hexagonal Bi2Ti6P (P-62m, #189), (10-10) surface, 12.5 Å thick film
functional: r2SCAN
mean nearest-neighbour (NN) spacing: 2.587 Å
extent of the slab's atomic coordinates along the surface normal: 10.77 Å
shortest nearest-neighbor distance: 2.450 Å

Mo2CoNiSi2 (R3m), (11-20) surface, 5.8 Å film
functional: r2SCAN
mean nearest-neighbour (NN) spacing: 2.329 Å
extent of the slab's atomic coordinates along the surface normal: 4.068 Å
shortest nearest-neighbor distance: 2.238 Å